[r2SCAN+rVV10] MoS2 (4 layers, stacked AbA BcB AbA BaB), sites lettered from the bottom, anions in capitals (remark: not checked against measurements): change in average atomic-site electrostatic potential from layer 1 to layer 2 (numbered from the bottom up) = -45.9 mV, net electron transfer from layer 1 to the overlying layer 2 = 1.70 ×10¹² cm⁻², change in average atomic-site electrostatic potential from layer 2 to layer 3 (numbered from the bottom up) = 54.1 mV, net electron transfer from layer 2 to the overlying layer 3 = -1.78 ×10¹² cm⁻², change in average atomic-site electrostatic potential from layer 3 to layer 4 (numbered from the bottom up) = -7.6 mV, net electron transfer from layer 3 to the overlying layer 4 = 0.10 ×10¹² cm⁻²